{"formula": "As in place of one Cu atom 2.1 Å below the Cu(111) surface", "xc": "RPBE on rescaled rev-vdW-DF2 geometries", "remark": "the same calculation in rev-vdW-DF2 missed its lab check on pure metals", "reaction energy of As-for-Cu substitution by AsH3 gas, with 3/2 H2(g) and solid Cu as by-products [eV]": -0.09, "energy of segregation from the corresponding site 4.1 Å deep to this site (negative if favorable) [eV]": 0.02}
{"formula": "(110) face of tungsten with one antimony atom incorporated substitutionally in its first atomic layer", "xc": "rev-vdW-DF2", "remark": "this method missed its lab check on pure metals", "reaction energy of Sb-for-W substitution by SbH3 gas, with 3/2 H2(g) and solid W as by-products [eV]": -2.87, "energy of segregation from the corresponding site 4.4 Å deep to this site (negative if favorable) [eV]": -3.56}
{"formula": "Ga in place of one Si atom in the top plane of the Si-terminated MnP-type RhSi(011) surface", "case": "axes chosen so that b < a < c", "xc": "r2SCAN+rVV10 on rescaled rev-vdW-DF2 geometries", "remark": "the same calculation in rev-vdW-DF2 missed its lab check on pure metals", "reaction energy of Ga-for-Si substitution by GaH3 gas, with 3/2 H2(g) and solid Si as by-products [eV]": -1.38, "energy of segregation from the corresponding site 4.2 Å deep to this site (negative if favorable) [eV]": -0.53}
{"formula": "Ir in place of one Mo atom in the top plane of the Mo(110) surface", "xc": "r2SCAN+rVV10 on rescaled rev-vdW-DF2 geometries", "remark": "the same calculation in rev-vdW-DF2 missed its lab check on pure metals", "formation energy of substitutional Ir on the Mo site (referenced to the elemental solids) [eV]": -0.59, "energy of segregation from the corresponding site 4.4 Å deep to this site (negative if favorable) [eV]": -0.89}
{"formula": "substitutional Mo on the Zr site in amorphous Zr41Si11N48", "case": "arithmetic mean over sites", "xc": "PBEsol on r2SCAN geometries", "remark": "not checked against measurements; a learned potential made the glass", "substitutional energy with respect to bulk molybdenum and bulk zirconium [eV]": 2.75}
{"formula": "Sn in place of one Rh atom 2.2 Å below the Rh(111) surface", "xc": "r2SCAN+rVV10 on rescaled rev-vdW-DF2 geometries", "remark": "the same calculation in rev-vdW-DF2 missed its lab check on pure metals; the slab may have a lower magnetic state", "energy to substitute tin for rhodium, with solid α-tin and solid rhodium as reservoirs [eV]": -0.84, "energy of segregation from the corresponding site 4.3 Å deep to this site (negative if favorable) [eV]": -0.29}
{"formula": "B in place of one Nb atom 0.7 Å below the Si-terminated NbSi2(10-12) surface", "case": "B relaxes off the site", "xc": "rev-vdW-DF2", "remark": "this method missed its lab check on pure metals; metastable, as the impurity lies over 1 eV lower away from the site", "reaction energy of B-for-Nb substitution by BH3 gas, with 3/2 H2(g) and solid Nb as by-products [eV]": 2.20}
{"formula": "Pd in place of one Si atom in the top plane of the Si-terminated tetragonal MoSi2(112) surface", "xc": "RPBE on rescaled rev-vdW-DF2 geometries", "remark": "the same calculation in rev-vdW-DF2 missed its lab check on pure metals; metastable, as the impurity lies lower away from the site", "formation energy of substitutional Pd on the Si site (referenced to the elemental solids) [eV]": 0.14, "energy of segregation from the corresponding site 4.4 Å deep to this site (negative if favorable) [eV]": -2.07}
{"formula": "substitutional Mo at the Si site 0.3 Å below the Ni/Si-terminated NiSi(111) surface", "case": "shortest axis b, longest axis c, molybdenum relaxes out of the lattice site", "xc": "RPBE on rescaled rev-vdW-DF2 geometries", "remark": "the same calculation in rev-vdW-DF2 missed its lab check on pure metals", "formation energy of substitutional Mo on the Si site (referenced to the elemental solids) [eV]": 1.95, "energy of segregation from the corresponding site 4.9 Å deep to this site (negative if favorable) [eV]": -0.58}
{"formula": "Mg in place of one Pd atom 4.5 Å below the Pd(111) surface", "xc": "RPBE on rescaled rev-vdW-DF2 geometries", "remark": "the same calculation in rev-vdW-DF2 missed its lab check on pure metals", "formation energy of substitutional Mg on the Pd site (referenced to the elemental solids) [eV]": -2.15}
{"formula": "Cl in place of one Si atom 6.1 Å below the Si-terminated CoSi2(111) surface", "xc": "RPBE on rescaled rev-vdW-DF2 geometries", "remark": "the same calculation in rev-vdW-DF2 missed its lab check on pure metals; the thin clean slab is slightly more stable with its upper planes slid", "substitution energy of Cl for Si (Cl referenced to gas-phase HCl minus ½ H2, Si to solid Si) [eV]": 3.62}
{"formula": "Si in place of one Ni atom 3.8 Å below the Ni-terminated δ-Ni2Si(100) surface", "case": "axes b < a < c, Si relaxes off the site", "xc": "rev-vdW-DF2", "remark": "this method missed its lab check on pure metals; the clean slab may be magnetic; run without spin, though it may be magnetic; a host atom moved far off its site", "incorporation energy of Si in place of Ni with respect to crystalline Si and ferromagnetic crystalline Ni [eV]": 0.66}
{"formula": "I_Ru in RuSi(110) (CsCl type, Ru/Si termination, depth 4.2 Å)", "xc": "r2SCAN+rVV10 on rescaled rev-vdW-DF2 geometries", "remark": "the same calculation in rev-vdW-DF2 missed its lab check on pure metals", "substitution energy of I for Ru (I referenced to gas-phase HI minus ½ H2, Ru to solid Ru) [eV]": 8.57}
{"formula": "CoSi(100) slab with one As atom substituted at the Co site 3.0 Å below its Co/Si-terminated surface", "xc": "RPBE on rescaled rev-vdW-DF2 geometries", "remark": "the same calculation in rev-vdW-DF2 missed its lab check on pure metals; the clean slab may be magnetic; metastable, as a structure with a displaced host atom lies over 1 eV lower", "substitution energy ΔE_sub (As source: AsH3 gas minus 3/2 H2, Co sink: bulk ferromagnetic Co) [eV]": 3.18}
{"formula": "single Sb dopant replacing a host atom 2.3 Å under the Pt(111) surface", "xc": "r2SCAN+rVV10 on rescaled rev-vdW-DF2 geometries", "remark": "the same calculation in rev-vdW-DF2 missed its lab check on pure metals", "reaction energy of Sb-for-Pt substitution by SbH3 gas, with 3/2 H2(g) and solid Pt as by-products [eV]": -2.48, "energy of segregation from the corresponding site 4.6 Å deep to this site (negative if favorable) [eV]": -0.34}
{"formula": "S in place of one Al atom 5.5 Å below the Al-terminated γ-TiAl(110) surface", "case": "indices of the four-atom cell", "xc": "rev-vdW-DF2", "remark": "this method missed its lab check on pure metals", "substitutional formation energy E_f (μ_S from gaseous H2S minus H2, μ_Al from bulk solid Al) [eV]": 0.09}